DFT results

amorphous In-Ga-Zn oxide (In:Ga:Zn = 1:1:4), Ga atom (bonded to 5 O; 3.30 Å from the defect) at interstitial H (charge -1; as a hydroxyl; nearest metals Zn at 2.3 Å, Zn at 2.5 Å, Zn at 2.5 Å, Zn at 2.6 Å and Zn at 2.9 Å) by r2SCAN (remark: not checked against measurements; a learned potential made the glass; metals trap two of the electrons, and in HSE06 such forms are almost never as stable as charge +1; includes a lasting rearrangement of the glass; without the cell's charged background, about 0.2 eV higher per unit of positive charge; with the core hole its sign may differ) => Ga 1s binding energy shift in the initial-state approximation, relative to the Ga mean in the pristine film 0.28 eV, initial-state Ga 1s core-level binding energy shift relative to the same atom in the defect-free structure 0.02 eV
bare m-HfO2(001) surface, surface O atom (bonded to Hf, and to N of the adsorbate; 0.4 Å above the adsorbate-free surface's top heavy atom; one of 2 alike) beside reacted NF3 (split into N (on O) and 3 × F (on Hf)), coverage 0.95 per nm² by HSE06 ΔSCF on r2SCAN+rVV10 geometries (remark: its lab check passed, but had no case like this; the surface is metastable, as it has a lower form; other products may be lower; less sure, as electrons probably drifted into a level that the hole pulls down) => O 1s binding energy (referenced to the vacuum level of the adsorbate-free surface, calibrated to one measured line) 538.65 eV, O 1s CLS relative to the substrate component 2.60 eV
amorphous In-Zn oxide (In:Zn = 5:1), O atom (bonded to 3 In and 1 Zn; 3.11 Å from the defect) at an O vacancy holding one H (charge -1; as H on metal; the missing O was bonded to 3 In; nearest metals In at 1.7 Å, In at 1.9 Å, In at 2.3 Å, Zn at 3.0 Å and In at 3.8 Å) by HSE06 on r2SCAN geometries (remark: such values missed their lab check; a learned potential made the glass; it may ionize in a larger cell; metals trap two of the electrons, and in HSE06 such forms are almost never as stable as charge +1) => ¹⁷O quadrupole coupling constant (C_Q) -1.04 MHz
ordered Hf0.5Zr0.5O2 (Pc, No. 7), Al_Hf–N_O pair, polar orthorhombic phase, Hf and Zr in alternate (001) planes, charge -1, spin 1/2, on the O site with 2 Hf and 1 Zr at a mean 2.11 Å, about C1 symmetry, nucleus: O with 1 Al at 1.99 Å, 1 Hf at 2.01 Å and 1 Zr at 2.14 Å, 2.64 Å from the atom with the most spin by r2SCAN on HSE06 geometries (remark: this charge is never the stable one; the sign means little, as η is near 1) => ¹⁷O quadrupole coupling constant -1.50 MHz
bare rutile TiO2(110), ordered monolayer of C6H6O (R-OH → RO* + H*, R = phenyl, H* on a surface anion), 5.23 molecules per nm², 2 per cell by rev-vdW-DF2 (remark: not checked against measurements; sensitive to the slab's thickness; not every molecule is bonded to the surface; protons moved, so the layer isn't quite the equation's product) => monolayer formation energy per molecule from the uncoated substrate and the vapor (negative values favorable) -1.09 eV, areal reaction energy ΔE/A (uncoated surface and gas as reference, ΔE < 0 favorable) -5.7 eV/nm²
alpha-tin(II) oxide (P4/nmm, No. 129), H_i–H_i pair, charge 0, C4v symmetry, local vibrational mode: the 3rd highest of 3, mainly a rattling of the whole H2 molecule, 2-fold degenerate by PBEsol at r2SCAN's lattice => harmonic frequency 554 cm^-1
unfunctionalized (10-10) face of ZnO in the wurtzite structure, surface Zn atom (bonded to 3 O, and to Cl of the adsorbate; level with the adsorbate-free surface's top heavy atom) beside reacted BCl3 (split into BCl2 (on O and Zn) and Cl (on Zn)), coverage 0.75 per nm² by HSE06 ΔSCF on r2SCAN+rVV10 geometries (remark: its lab check passed, but had no case like this; other products may be lower) => Zn 2p3/2 CLS relative to the substrate component 0.30 eV
reaction Ta((CH3)3CN)* → Ta* + (CH3)3CN* on Al-terminated Al3Ta(110) precovered with 17.2 Al per nm², 1.4 nm² cell by r2SCAN+rVV10//rev-vdW-DF2 (remark: this method puts whole depositions too far uphill; the surface itself rearranges; the layer rearranges into a higher form than its reference, and a lower one may exist; an adsorbed state may be short-lived) => energy change of the surface reaction, each species adsorbed on its own 0.16 eV
pre-reaction complex of the gas-phase protolysis InCl3 + HN(CH3)2 → In(N(CH3)2)Cl2 + HCl, singlet by PW6B95-D3(BJ)//ωB97X-D3(BJ) (remark: not checked against measurements) => H − H(separated reactants) at 298 K -135.3 kJ mol⁻¹
CH3O on chd-precovered Ru(0001) (1.9 chd/nm²), 1.59 nm² cell, chd: 1,3-cyclohexadiene by rev-vdW-DF2 (remark: this method missed its lab check on clean surfaces) => formation energy E_f with respect to gaseous CH4, H2O and H2 0.51 eV
A-lanthanum sesquioxide, point defect Sc_La, charge +1, spin 1/2, about Cs symmetry by DD-PBE0 on HSE06 geometries => net spin magnetization summed over all La sites -0.01 electrons, net spin magnetization summed over all O sites 1.02 electrons, net spin magnetization summed over all Sc sites -0.01 electrons
P at the Si site with added H near the SiO2/Si(001) interface, interface structure 3, 7.7 Å into the Si from interface 1 by HSE06 (remark: one site in one model; the passivant doesn't stay bonded at the defect; not checked against measurements) => energy required to move the bound H to an interstitial site 8.3 Å into the Si when the Fermi level lies at mid-gap of Si 0.29 eV, binding energy with respect to the hydrogen interstitial 8.3 Å deep in the silicon (positive when bound) for a Fermi level at the silicon conduction band edge 0.63 eV